optB88-vdW//rev-vdW-DF2 predicts that the reaction Ru(CH3)Cp(CO)2* → Ru(cyclo[CCHCHCHCH])(CH3)(CO)2* + H* on Ru(0001) precovered with 1.9 (Cp) per nm² (1.59 nm² surface supercell) (remark: the same calculation in rev-vdW-DF2 missed its lab check on clean surfaces' barriers; the clean surface's value is doubtful) has a transition-state energy relative to that on the clean surface, both referenced to the gas phase of 0.04 eV.